DFT results

r²SCAN+SOC predicts that α-Na2PtO3 has a ni at 900 K of 8.3e+15 per cm³. HSE06+SOC predicts that rhombohedral SnP3 [R-3m, no. 166] has a ni at 300 K of 2.7e+21 per cm³, a ni at 600 K of 2.7e+21 per cm³ and a ni at 900 K of 2.7e+21 per cm³. r²SCAN+SOC predicts that Sc2Ir5SiB2 [P4/mbm] (remark: The undoped crystal's own electrons and holes change the coefficient by 10 μV/K or more up to 10²¹ per cm³ at 300 K, up to 10²¹ at 600 K and up to 10²¹ at 900 K, and the second set's often at heavier doping and lower temperature too. Those values, of which some even have their sign reversed, hang on the overlap, and on giving electrons and holes the same relaxation time. r2SCAN can close a real gap. HSE06 gives these bands no gap) has a ni at 300 K of 4.6e+21 per cm³, a ni at 600 K of 4.6e+21 per cm³ and a ni at 900 K of 4.6e+21 per cm³. r²SCAN+SOC gives hexagonal MoSeS [P-6m2, no. 187] (remark: The undoped crystal's own electrons and holes change the coefficient by 10 μV/K or more up to 10¹⁸ per cm³ at 600 K and up to 10¹⁹ at 900 K, and the second set's often at heavier doping and lower temperature too. Those values hang on the gap, and on giving electrons and holes the same relaxation time. r2SCAN usually makes a gap too narrow. HSE06 gives these bands a gap of 0.97 eV) a ni at 600 K of 2e+17 per cm³ and a ni at 900 K of 3.1e+18 per cm³. r²SCAN+SOC gives hexagonal CaHgSn [P6_3mc, no. 186] (remark: The undoped crystal's own electrons and holes change the coefficient by 10 μV/K or more up to 10²⁰ per cm³ at 300 K, up to 10²⁰ at 600 K and up to 10²⁰ at 900 K, and the second set's often at heavier doping and lower temperature too. Those values, of which some even have their sign reversed, hang on the overlap, and on giving electrons and holes the same relaxation time. r2SCAN can close a real gap. HSE06 gives these bands no gap) a ni at 300 K of 1.6e+20 per cm³, a ni at 600 K of 2e+20 per cm³ and a ni at 900 K of 2.6e+20 per cm³. r²SCAN+SOC gives monoclinic Ag2HgGeTe2S2 [C2, no. 5] (remark: The undoped crystal's own electrons and holes change the coefficient by 10 μV/K or more up to 10¹⁹ per cm³ at 600 K and up to 10²⁰ at 900 K, and the second set's often at heavier doping and lower temperature too. Those values, of which some even have their sign reversed, hang on the gap, and on giving electrons and holes the same relaxation time. r2SCAN usually makes a gap too narrow. HSE06 gives these bands a gap of 0.75 eV) a ni at 300 K of 6.9e+15 per cm³, a ni at 600 K of 6.4e+17 per cm³ and a ni at 900 K of 4.5e+18 per cm³. HSE06+SOC predicts that rhombohedral As2Te2Se [R-3m, no. 166] has a ni at 600 K of 7.1e+16 per cm³ and a ni at 900 K of 1.4e+18 per cm³. r²SCAN+SOC predicts that tetragonal ordered HgTe0.25Se0.5S0.25 [I-42m, no. 121] (remark: The undoped crystal's own electrons and holes change the coefficient by 10 μV/K or more up to 10¹⁹ per cm³ at 300 K, up to 10²⁰ at 600 K and up to 10²⁰ at 900 K, and the second set's often at heavier doping and lower temperature too. Those values, of which some even have their sign reversed, hang on the gap, and on giving electrons and holes the same relaxation time. r2SCAN usually makes a gap too narrow. HSE06 gives these bands a gap of 0.03 eV) has a ni at 300 K of 2.9e+18 per cm³, a ni at 600 K of 9e+18 per cm³ and a ni at 900 K of 1.9e+19 per cm³.